First-principles data

Task: estimate the r²SCAN on HSE06 geometries result for the (Al_{Ge}–Al_{Ge}) defect complex in tetragonal germanium oxide (charge -1, spin 1/2, about Cs symmetry, nucleus: Ge with 6 O at 1.84 to 1.97 Å, 1.97 Å from the atom with the most spin) (remark: the isotropic part lacks core polarization).
Answer: a_iso(⁷³Ge) 8.71 MHz and ⁷³Ge anisotropic hf coupling A_aniso (A∥ = A_iso + 2A_aniso) 0.29 MHz

Task: estimate the PBEsol on HSE06 geometries result for the (Al_{Ge}–N_{Ge}) defect complex in diamond-cubic germanium (at the measured lattice, charge -1, spin 1/2, about Cs symmetry, nucleus: Ge with 3 Ge at 2.45 to 2.46 Å, with the most spin) (remark: this charge is never the stable one; the isotropic part lacks core polarization).
Answer: a_iso(⁷³Ge) -130 MHz and ⁷³Ge anisotropic hf coupling A_aniso (A∥ = A_iso + 2A_aniso) -13.1 MHz